Simulation summary

Formula	Case	Functional	Remark	Result
parallel-plate capacitor of wurtzite-type AlN(0001) with both Pt(111) plates grounded	8 cation planes thick, fcc Pt strained to fit the film, abrupt single-domain model, with 1/3 N added for each outermost cation at its top interface, polarized away from the top interface, at the interface that the polarization points toward	r2SCAN+rVV10	not checked against measurements; an electrode reconstructed	out-of-plane separation Δz between the film's outermost cations and the electrode's terminating plane 2.34 Å; first-layer buckling of the electrode 0.13 Å; areal charge density σ of the nearer electrode half from Bader analysis -7.04 e/nm²; average atoms-in-molecules (AIM) charge q(N) of the film's outermost nitrogen -2.35 e; largest outward offset of the film's N from its terminal cation layer -0.64 Å
a shorted capacitor of wurtzite GaN (0001) between N-ended VN(111) electrodes	8 cation planes thick, rock-salt VN strained to fit the film, abrupt single-domain model, at the interface that the polarization points away from	r2SCAN+rVV10	not checked against measurements; an electrode reconstructed	out-of-plane separation Δz between the film's outermost cations and the electrode's terminating plane 3.08 Å; first-layer buckling of the electrode 1.15 Å; areal charge density σ of the nearer electrode half from Bader analysis 3.06 e/nm²; average atoms-in-molecules (AIM) charge q(N) of the film's outermost nitrogen -1.48 e; largest outward offset of the film's N from its terminal cation layer 0.82 Å
shorted FeCAP made of (001)-oriented Pca21 Hf0.5Zr0.5O2 and Mo(110) electrodes	8 cation planes thick, ordered alloy, bcc Mo strained to fit the film, abrupt single-domain model, polarization counted from cubic fluorite, with Ta in place of the metal of the electrode's first plane at its top interface, polarized away from the top interface, at the interface that the polarization points away from	r2SCAN+rVV10	not checked against measurements	out-of-plane separation Δz between the film's outermost cations and the electrode's terminating plane 2.85 Å; first-layer buckling of the electrode 0.29 Å; areal charge density σ of the nearer electrode half from Bader analysis 4.63 e/nm²; average atoms-in-molecules (AIM) charge q(O) of the film's outermost oxygen -1.35 e; largest outward offset of the film's O from its terminal cation layer 1.49 Å
Rh(111)/Pca2_1-Hf0.5Zr0.5O2(111)/Rh(111) junction in short circuit	6 cation planes thick, ordered alloy, fcc Rh strained to fit the film, abrupt single-domain model, polarization counted from cubic fluorite, with 1/2 N added for each outermost cation at its top interface, polarized away from the top interface, at the interface that the polarization points toward	r2SCAN+rVV10	not checked against measurements	out-of-plane separation Δz between the film's outermost cations and the electrode's terminating plane 2.77 Å; first-layer buckling of the electrode 0.18 Å; areal charge density σ of the nearer electrode half from Bader analysis -0.88 e/nm²; average atoms-in-molecules (AIM) charge q(O) of the film's outermost oxygen -1.25 e; largest outward offset of the film's O from its terminal cation layer 0.80 Å
shorted Hf0.5Zr0.5O2 FeCAP (Pca21 phase, (001) orientation) with ZrN(110) on both sides	8 cation planes thick, ordered alloy, rock-salt ZrN strained to fit the film, abrupt single-domain model, polarization counted from cubic fluorite, at the interface that the polarization points away from	r2SCAN+rVV10	not checked against measurements; the electrode is strained by up to 6.4%; an electrode reconstructed; the film reconstructed here	out-of-plane separation Δz between the film's outermost cations and the electrode's terminating plane 2.87 Å; first-layer buckling of the electrode 1.55 Å; areal charge density σ of the nearer electrode half from Bader analysis 2.79 e/nm²; average atoms-in-molecules (AIM) charge q(O) of the film's outermost oxygen -1.36 e; largest outward offset of the film's O from its terminal cation layer 1.50 Å
shorted capacitor of wurtzite Al0.67Sc0.33N (0001) on Pt(111) and under Ti(0001)	8 cation planes thick, ordered alloy with zigzag chains of the rarer cation, fcc Pt and hcp Ti strained to fit the film, single domain, polarized away from the top interface, at the interface that the polarization points away from	r2SCAN+rVV10	not checked against measurements; an electrode reconstructed; an interface reacted	out-of-plane separation Δz between the film's outermost cations and the electrode's terminating plane 2.42 Å; first-layer buckling of the electrode 1.72 Å; areal charge density σ of the nearer electrode half from Bader analysis 18.71 e/nm²; average atoms-in-molecules (AIM) charge q(N) of the film's outermost nitrogen -1.82 e; largest outward offset of the film's N from its terminal cation layer 3.18 Å